{"compound": "FeIr₅La₄", "space_group": "Pmna, No. 53", "method": "r2SCAN meta-GGA", "modulus of rigidity (G) [GPa]": 21, "tensile modulus [GPa]": 59}
{"compound": "N₆Re₃Zr", "space_group": "P6₃/mcm, No. 193", "method": "r2SCAN meta-GGA", "modulus of rigidity (G) [GPa]": 135, "tensile modulus [GPa]": 342}
{"compound": "RuSTe", "space_group": "Pbca, No. 61", "method": "r2SCAN meta-GGA", "modulus of rigidity (G) [GPa]": 93, "tensile modulus [GPa]": 228}
{"compound": "h-BN-type zinc monoxide", "measured": "ZnO (P63mc): shear modulus = 45.6 GPa (polycrystal, 298 K); ZnO (hexagonal, P63mc): Young's modulus = 122 GPa (293 K, polycrystal average from single-crystal data)", "method": "r2SCAN meta-GGA", "modulus of rigidity (G) [GPa]": 45, "tensile modulus [GPa]": 123}